formula	space group	theory	ΔE(VB1–VB2) [eV]
hexagonal La3AuSnSe7	P6_3	r²SCAN+rVV10	0.00
Na3LiPb3O8	R-3m	r2SCAN	0.00
orthorhombic C4H4CdN10	Pbcn	r²SCAN+rVV10	0.00
monoclinic FrInP2S7	C2	r²SCAN+rVV10	0.21
rhombohedral SrLaAsTe	R3m	r²SCAN+rVV10	0.00
hexagonal Nd3CuSnSe7	P6_3	r²SCAN+rVV10	0.00
Ba3Ho4O9	R32	r2SCAN	0.03
ZrMo2O8	P-3m1	r²SCAN+rVV10	0.00
monoclinic Y4N2Te2Se	C2/m	r2SCAN	0.33
tetragonal ordered LiMg0.5Cd0.5As	P-4m2	r2SCAN	0.00
cubic K2NaIrF6	Fm-3m	r2SCAN	0.00
tetragonal Cs3TiF7	P4/mbm	r2SCAN	0.00
cubic Zr3Ni3Bi4	I-43d	r2SCAN	0.00
monoclinic Rb4AuHCl2	P2/m	r²SCAN+rVV10	0.71
C13H14N4OS	P21	r²SCAN+rVV10	0.00
tetragonal TbSF	P4/nmm	r2SCAN	0.00
tetragonal TlCuO	I-4m2	r2SCAN	0.00
orthorhombic ordered Hg0.5Zn0.5O	Pna2_1	r2SCAN	0.00
triclinic C10H7F2N3O	P-1	r²SCAN+rVV10	0.04
C10H12O14Y2	P-1	r²SCAN+rVV10	0.13
monoclinic FrLi3Te2	C2/m	r²SCAN+rVV10	0.03
triclinic C24H26N4O4	P-1	r²SCAN+rVV10	0.33
trigonal K3Pb2PaO6	P-3m1	r2SCAN	0.22
Cs2TiBr4Cl2	C2/m	r²SCAN+rVV10	0.10